Computed values

formula; space group; system; method; disordering temperature by a learned potential's cluster expansion, scaled to DFT [K]; temperature of full disorder by a learned potential's cluster expansion, scaled to DFT [K]; share of antisites at 1000 K by a learned potential's cluster expansion, scaled to DFT [%]; ordering energy by a learned potential's cluster expansion, scaled to DFT [meV per atom]
NbBeB; P-6m2; pair: B Be; PET-MAD scaled to r²SCAN, in a cluster expansion on structures that the potential relaxed and DFT didn't; 1607; 1658; 1.1; 69